DFT results

| Crystal | Symmetry | Functional | Remark | ρ0 per at.% excess Ti (dilute limit, Ti_Si antisites) [micro-ohm cm] |
|---|---|---|---|---|
| TiSi | Pnma | RPBE + defect scattering theory | not checked against measurements; this defect holds the excess only above a site fraction of about 7e-08 at 400 °C; only the initial slope, as a whole at.% may add far less; it's magnetic in only some functionals | 158 |